First-principles data

HSE06 predicts that MgZn2SeTeS [Cm] has a wavenumber of the lowest-lying optical phonon at the Brillouin zone centre (negative if imaginary) of 44.55 cm-1.
PET-MAD-S 1.6 (machine-learned potential) predicts that PoAlGaTe4 [I-4] has a wavenumber of the lowest-lying optical phonon at the Brillouin zone centre (negative if imaginary) of 62.76 cm-1.
r²SCAN gives strontium orthogermanate [I4/mmm] (biaxially strained by +1% in the (001) plane) a wavenumber of the lowest-lying optical phonon at the Brillouin zone centre (negative if imaginary) of 127.3 cm-1, a mean clamped-ion dielectric constant of 3.748, a zero-frequency electronic refractive index (directional average) of 1.936 and a Δn (n_e − n_o) of -0.009.
PBEsol predicts that copper monoxide [P3m1] has a wavenumber of the lowest-lying optical phonon at the Brillouin zone centre (negative if imaginary) of 35.31 cm-1.
N12 predicts that the Al-Pd-Zn compound Al2Pd3Zn [P4/mmm] (cell parameters taken from Mg2Pd3Zn) has a wavenumber of the lowest-lying optical phonon at the Brillouin zone centre (negative if imaginary) of 65.08 cm-1.
SevenNet-0 (machine-learned potential) predicts that B4N2AsP [Pm] (P = 1.5 GPa) (remark: doubtful: it relaxed to a cell whose proportions differ from the given one's by over 8%) has a wavenumber of the lowest-lying optical phonon at the Brillouin zone centre (negative if imaginary) of 195.6 cm-1.
PBEsol gives the Li-Sr-Ca-Bi compound Li2SrCaBi2 [P-3m1] a wavenumber of the lowest-lying optical phonon at the Brillouin zone centre (negative if imaginary) of 64.12 cm-1.
GFN1-xTB (tight binding) gives Mo2W2Se7S [Cm] (uniaxial [001] strain of -1.5%) (remark: doubtful: it relaxed to a cell whose proportions differ from the given one's by over 8%) a wavenumber of the lowest-lying optical phonon at the Brillouin zone centre (negative if imaginary) of 21.36 cm-1.
Stillinger-Weber (force field) gives CdHg2ZnTe4 (cadmium mercury zinc telluride) [P-4m2] (biaxially strained by +1% in the (110) plane) a wavenumber of the lowest-lying optical phonon at the Brillouin zone centre (negative if imaginary) of 36.41 cm-1.
MACE-MPA-0 (machine-learned potential) predicts that the Ti-Pt-Ag compound Ti4PtAg [P4/mmm] has a wavenumber of the lowest-lying optical phonon at the Brillouin zone centre (negative if imaginary) of 82.75 cm-1.
r²SCAN gives Sn3SiGe4 [Amm2] (+1% biaxial strain in the (100) plane) a wavenumber of the lowest-lying optical phonon at the Brillouin zone centre (negative if imaginary) of 46.97 cm-1.
PBEsol gives Mg2ZnN2 [I4/mmm] a wavenumber of the lowest-lying optical phonon at the Brillouin zone centre (negative if imaginary) of 162.8 cm-1, an average κ_L at 300 K of 16.68 W/mK, a phonon thermal conductivity κ_ph in the plane normal to c at 300 K of 15.49 W/mK, a κ_L,c(300 K) of 19.05 W/mK and an average lattice thermal conductivity of the isotopically pure crystal at 300 K of 17.79 W/mK.
r²SCAN predicts that Cs2PdH4 (cesium palladium hydride) [P4_2/mnm] (uniaxial [001] strain of +1.2%) has a wavenumber of the lowest-lying optical phonon at the Brillouin zone centre (negative if imaginary) of 32.31 cm-1, a mean clamped-ion dielectric constant of 2.776, a zero-frequency electronic refractive index (directional average) of 1.666 and a Δn (n_e − n_o) of 0.017.
r2SCAN+D3(BJ) predicts that ZrSn3S7Se [P3m1] ([11-20], [1-100] shear strain component = +1.12%) has a wavenumber of the lowest-lying optical phonon at the Brillouin zone centre (negative if imaginary) of 18.06 cm-1.
r²SCAN predicts that the Ta-V-Co-Mo compound Ta2VCo2Mo [C2/m] has a wavenumber of the lowest-lying optical phonon at the Brillouin zone centre (negative if imaginary) of 73.47 cm-1.
r²SCAN predicts that K2BaSrI6 (potassium barium strontium iodide) [R3] (biaxially strained by -1% in the (0001) plane) has a wavenumber of the lowest-lying optical phonon at the Brillouin zone centre (negative if imaginary) of 26.52 cm-1, a mean clamped-ion dielectric constant of 2.913, a zero-frequency electronic refractive index (directional average) of 1.707 and a Δn (n_e − n_o) of 0.003.
HSE06 gives Ta2CuPdAl2 [C2/m] a wavenumber of the lowest-lying optical phonon at the Brillouin zone centre (negative if imaginary) of 76.37 cm-1.
r²SCAN gives NaIn3P2Te2 [P-4m2] a wavenumber of the lowest-lying optical phonon at the Brillouin zone centre (negative if imaginary) of 25.63 cm-1.
SevenNet-l3i5 (machine-learned potential) predicts that CaAuF5 (calcium gold fluoride) [P-1] has a wavenumber of the lowest-lying optical phonon at the Brillouin zone centre (negative if imaginary) of 53.02 cm-1.
r²SCAN predicts that Ba5Nb4O15 [P-3m1] has a wavenumber of the lowest-lying optical phonon at the Brillouin zone centre (negative if imaginary) of 65.91 cm-1.
LDA gives hcp metallic silver ([11-20], [0001] shear strain component = +1.5%) a wavenumber of the lowest-lying optical phonon at the Brillouin zone centre (negative if imaginary) of 70.62 cm-1.
B1WC predicts that cubic CaSiO3 perovskite [Pm-3m] (+3% biaxial strain in the (110) plane) has a wavenumber of the lowest-lying optical phonon at the Brillouin zone centre (negative if imaginary) of 172.1 cm-1.
r²SCAN gives Ag3SF [R3] a wavenumber of the lowest-lying optical phonon at the Brillouin zone centre (negative if imaginary) of 52.17 cm-1.
r²SCAN predicts that AlB2-type TiB2 [P6/mmm] (-1.5% uniaxial strain along [11-20]) has a wavenumber of the lowest-lying optical phonon at the Brillouin zone centre (negative if imaginary) of 516.7 cm-1.